First-principles data

rev-vdW-DF2//r²SCAN+rVV10 gives a neutral Sb atom on P's site in clean mixed-dimer InP(001)-(2×4) surface (2.77 nm² cell) (remark: r2SCAN+rVV10 missed its lab check) a segregation energy from the seventh atomic layer to the top atomic layer (negative if favourable) of -0.80 eV, a segregation energy from the seventh atomic layer to the third atomic layer (negative if favourable) of -0.35 eV and a segregation energy from the seventh atomic layer to the fifth atomic layer (negative if favourable) of -0.10 eV.

HSE06-D3(BJ)//r²SCAN+rVV10 gives a neutral P atom on As's site in bare GaAs(001)-β2(2×4) (2.55 nm² cell) (remark: r2SCAN+rVV10 missed its lab check) a segregation energy from the seventh atomic layer to the top atomic layer (negative if favourable) of 0.26 eV, a segregation energy from the seventh atomic layer to the third atomic layer (a fourfold site) (negative if favourable) of -0.08 eV, a segregation energy from the seventh atomic layer to the third atomic layer (a threefold site next to one anion) (negative if favourable) of 0.29 eV and a segregation energy from the seventh atomic layer to the fifth atomic layer (negative if favourable) of -0.03 eV.